DFT results

crystal  space group  theory  result
orthorhombic Li2CeMnS4  Imma  DFT-HSE06  computed bandgap energy 1.27 eV
monoclinic Dy5Tc2O12  C2/m  DFT-r2SCAN  formation enthalpy -3.21 eV atom⁻¹
orthorhombic CaIn5  Immm  DFT-r2SCAN  average Ca Bader charge 1.32 e; average In Bader charge -0.26 e
KTl2F8  C2/m  DFT-r2SCAN  ΔE_hull 19 meV atom⁻¹; atomization energy per atom 3.14 eV atom⁻¹; crystallographic density Dx 6.47 g cm⁻³; ΔEf with SOC -2.023 eV atom⁻¹
CaAu2Ga3  C2/m  DFT-r2SCAN  V/N 19.5 Å³/atom
SrCaSi2P4  I-4  DFT-HSE06  computed min. direct gap 2.15 eV; computed SOC-corrected band gap 2.03 eV
trigonal TlMnScBr6  P-31c  DFT-HSE06  largest magnitude of the magnetisation integrated over one Mn-centred atomic sphere 4.56 μB
monoclinic ZnGa4Al2  P21/m  DFT-r2SCAN  average Zn Bader charge -0.09 e; average Ga Bader charge -0.38 e; average Al Bader charge 0.82 e
orthorhombic MgAuGa2  Cmcm  DFT-r2SCAN  D(EF) 0.28 per eV per atom
tetragonal Rb2NaCeF6  I4/m  r2SCAN+U shifted to the HSE06 gap  direct-transition absorption onset at α = 1 × 10⁴ cm⁻¹ 5.61 eV; computed onset–gap separation (E_onset − E_gap) 1.54 eV; direct-transition absorption onset at α = 10 × 10⁴ cm⁻¹ 5.67 eV; direct optical absorption coefficient α at λ = 589 nm 0.00 per μm; photovoltaic efficiency limit of a 0.5 μm film from direct optical transitions 0.0 %
rhombohedral Na4BiSb3Te8  R-3m  r2SCAN+rVV10  average Bader volume of Na 10.3 Å^3; average Bader volume of Bi 26.0 Å^3; average Bader volume of Sb 25.0 Å^3; average Bader volume of Te 45.0 Å^3
Ba4AgCuO6  Cmcm  r2SCAN+U  V/N 17.7 Å³/atom
monoclinic YScBrCl2  C2/m  r2SCAN+rVV10  in-plane electron mass 1.7 m0; DOS effective mass md* of the conduction band 3.2 m0; effective density of states in the conduction band at 300 K 1.4e+20 cm^-3; energy distance from the lowest conduction band to the next 0.09 eV; hole effective mass 14 m0; in-plane hole effective mass 11 m0
C12H12CuN2O2S  P-1  r2SCAN+rVV10  average N Bader charge -1.38 e; average H Bader charge 0.06 e; average Cu Bader charge 1.20 e; average C Bader charge 0.25 e; average O Bader charge -1.15 e; average S Bader charge 0.18 e
orthorhombic Co2SnP  Pmmn  DFT-r2SCAN  D(EF) 0.42 per eV per atom
monoclinic CsLiYBr5  C2/c  r2SCAN+rVV10 shifted to the HSE06 gap  refractive index n for 589 nm light polarised at 13° to the c axis 1.76; refractive index n at 33° from [100] (λ = 589 nm) 1.78; n (E ∥ b, λ = 589 nm) 1.78